DFT results

At the DFT (r2SCAN) level, monoclinic Sr<sub>3</sub>IrIn<sub>3</sub> (C2/m) shows a density of states at the Fermi energy of 0.60 per eV per atom.
According to DFT (r2SCAN), Cr<sub>2</sub>GeC MAX phase has a density of states at the Fermi energy of 0.71 per eV per atom.
According to DFT (r2SCAN), tetragonal Pd<sub>12</sub>Au<sub>3</sub>Al (P4/mmm) has a density of states at the Fermi energy of 1.01 per eV per atom.
According to r2SCAN+U, monoclinic EuCu(CO<sub>3</sub>)<sub>2</sub> (C2/c) has a density of states at the Fermi energy of 0.69 per eV per atom.
At the DFT (r2SCAN) level, orthorhombic Mg<sub>6</sub>AuGa<sub>2</sub> (Immm) shows a density of states at the Fermi energy of 0.41 per eV per atom.
According to DFT (r2SCAN), trigonal La<sub>4</sub>Ag<sub>3</sub>Zn<sub>2</sub> (P-3m1) has a density of states at the Fermi energy of 0.76 per eV per atom.
At the r2SCAN+rVV10 level, Ba4SnTeI2 (P2/m) shows a density of states at the Fermi energy of 0.13 per eV per atom.
At the r2SCAN+rVV10 level, orthorhombic Sr<sub>3</sub>P (Pnma) shows a density of states at the Fermi energy of 0.13 per eV per atom.
At the DFT (r2SCAN) level, tetragonal PtSi (P4/nmm) shows a density of states at the Fermi energy of 0.12 per eV per atom.
At the DFT (r2SCAN) level, cubic Ni<sub>2</sub>PdSe<sub>4</sub> (Fd-3m) shows a density of states at the Fermi energy of 0.45 per eV per atom.
At the DFT (r2SCAN) level, V7P4 (C2/m) shows a density of states at the Fermi energy of 0.72 per eV per atom.
According to DFT (r2SCAN), rhombohedral Zn<sub>6</sub>Ga (R-3) has a density of states at the Fermi energy of 0.23 per eV per atom.
At the DFT (r2SCAN) level, orthorhombic Zr<sub>5</sub>Mn<sub>4</sub>Ga (Pmmm) shows a density of states at the Fermi energy of 0.71 per eV per atom.
According to DFT (r2SCAN), cubic CuNiCo<sub>4</sub>Se<sub>8</sub> (F-43m) has a density of states at the Fermi energy of 0.54 per eV per atom.
At the DFT (r2SCAN) level, orthorhombic Pd<sub>6</sub>Pt<sub>2</sub>Sb (Immm) shows a density of states at the Fermi energy of 1.00 per eV per atom.
According to DFT (r2SCAN), monoclinic La<sub>5</sub>Ag (Cm) has a density of states at the Fermi energy of 1.11 per eV per atom.
At the DFT (r2SCAN) level, tetragonal CoIrAl<sub>2</sub> (P4/mmm) shows a density of states at the Fermi energy of 0.19 per eV per atom.
At the DFT (r2SCAN) level, orthorhombic Hf<sub>4</sub>Mn<sub>3</sub>Cu (Pmmm) shows a density of states at the Fermi energy of 1.05 per eV per atom.
At the DFT (r2SCAN) level, tetragonal La<sub>2</sub>Pd<sub>4</sub>Ge<sub>3</sub>Bi (P-4m2) shows a density of states at the Fermi energy of 0.57 per eV per atom.
According to DFT (r2SCAN), tetragonal Au<sub>6</sub>InSn (I4/mmm) has a density of states at the Fermi energy of 0.31 per eV per atom.
At the r2SCAN+rVV10 level, rhombohedral Ba<sub>2</sub>NiRh (R3m) shows a density of states at the Fermi energy of 0.33 per eV per atom.
At the DFT (r2SCAN) level, tetragonal Hf<sub>4</sub>NbN<sub>5</sub> (I4/m) shows a density of states at the Fermi energy of 0.22 per eV per atom.
According to DFT (r2SCAN), NbMo14Cr (P4/mmm) has a density of states at the Fermi energy of 0.47 per eV per atom.
According to r2SCAN+rVV10, monoclinic Cs<sub>2</sub>PaNpS<sub>4</sub> (P2/m) has a density of states at the Fermi energy of 0.37 per eV per atom.